Computed values

Compound  Case  Theory  Remark  Arrhenius activation energy for molecular desorption (250 °C) [eV]  log10 of the rate coefficient for molecular desorption in s⁻¹ at 150 °C  log10 of the rate coefficient for molecular desorption in s⁻¹ at 250 °C  log10 of the rate coefficient for molecular desorption in s⁻¹ at 350 °C
OH-terminated amorphous HfO₂ (6.7 OH nm⁻²)  tetraisopropoxohafnium adsorbed on a full inhibitor layer of bis(dimethylamino)dimethylsilane (bound by SiMe2(NMe2)2 + H* → SiC4H12N* + C2H7N; 1.7 per nm²), less one molecule per cell,, 1.19 nm² supercell  transition-state theory on HSE06-D3(BJ)//r²SCAN+rVV10  not checked against measurements; crowded by its periodic images; one patch of a glass that a learned potential made; with estimated vibrations  1.96  0.5  5.0  8.0
clean NiSi(010) facet (space group No. 62 in the Pnma setting, shortest lattice vector b)  tetrakis(dimethylamido)hafnium adsorbed on a full inhibitor layer of aniline (bound by aniline → C6H6N* + H*; 2.7 per nm²), 1.13 nm² supercell  transition-state theory on rev-vdW-DF2//r²SCAN+rVV10  not checked against measurements; the slab has a lower form; with estimated vibrations  0.82  9.3  11.2  12.5